LAK + Landauer transport predicts that Ru at the Σ3 (111)[1-10] symmetric tilt grain boundary in bcc Mo (substituting for Mo, 5.82 solute atoms per nm²) (remark: the same calculation in r2SCAN missed its lab check on pure metals' clean boundaries; may not be converged) has a solute contribution to the specific grain boundary resistance of 0.553 fΩ m², a specific resistance (resistance × area) of 1.36 fΩ m², a 1 − T̄ (T̄ = mean electron transmission probability) of 61.3 % and a Landauer conductance per unit area of 0.4505 ×10¹⁵ S/m².